Computed values

hexagonal La2Ru6SiGe3 (P-6m2), (0001)-plane biaxial strain: -1.2% | GGA-PBEsol | volume: 16.7 Å3/atom
B2 AlRh | LDA | ⟨v_F⟩: 4.810 10⁵ m/s
orthorhombic TaNbMo2P4 (Amm2), (001)-plane biaxial strain: -1.5% | GGA-PBEsol | density of electronic states g(E) within roughly 0.2 eV on either side of the Fermi level: 0.444 states/eV per atom
hexagonal InGaS2 (P-6m2), (0001)-plane biaxial strain: +2.25% | LDA | E(ε) − E(0): 7.994 meV atom⁻¹ | mean in-plane stress σ_∥ (positive = tensile): 2.437 GPa
GeC7 (P-43m), -0.5% biaxial strain in the (001) plane | GGA-PBEsol | conduction-band effective mass: 0.43 mₑ
rhombohedral In3GaP4 (R3m) | r²SCAN | density: 4.588 g cm⁻³ | average distance from each atom to its closest neighbor: 2.479 Å | lattice parameter a: 4.095 Å | cell parameter along the c axis: 40.23 Å | average of the 4 shortest interatomic distances from the P site: 2.511 Å
B2 ZrRu (Pm-3m), under 2 GPa | r²SCAN (remark: doubtful) | ⟨v_F⟩: 6.872 10⁵ m/s
Hf2CS MAX phase (P63/mmc) | rSCAN (remark: doubtful: it includes the strain energy of another functional's geometry) | formation energy per atom: -1.56 eV atom⁻¹
monoclinic SiGe (Cm) | HSE06 | calculated band gap: 1.07 eV; vs experimental value: Si0.5Ge0.5 (alloy, amorphous): optical gap = 1.45 eV (film, hydrogenated a-Si,Ge:H, about 50 at.% Ge, glow discharge, Tauc plot)
monoclinic Ag2PbO2 (C2/c) | WC (remark: doubtful: it relaxed to a cell whose proportions differ from the given one's by over 8%) | formation energy per atom: -0.55 eV atom⁻¹
tetragonal Ga5P4As (I-4) | WC (remark: doubtful: it includes the strain energy of another functional's geometry) | formation energy per atom: -0.37 eV atom⁻¹
trigonal Hf2NbN3 (P-3m1), uniaxially strained by +1.5% along [0001] | GGA-PBE | density of electronic states g(E) within roughly 0.2 eV on either side of the Fermi level: 0.324 states/eV per atom | uniaxial stress (tension positive): 4.705 GPa